hybrid DFT (HSE06) predicts that Sn on S's site in Ge4Se3S in P-1 (an ordered alloy) has a d$_{min}$(Sn–Ge), q = +4 of 2.70 angstrom, a displacement of Sn from the lattice site in charge state +4 of 1.79 angstrom, a d$_{min}$(Sn–Ge), q = +2 of 2.68 angstrom, a displacement of Sn from the lattice site in charge state +2 of 0.65 angstrom, a d$_{min}$(Sn–Ge), q = 0 of 2.69 angstrom and a displacement of Sn from the lattice site in charge state 0 of 0.12 angstrom.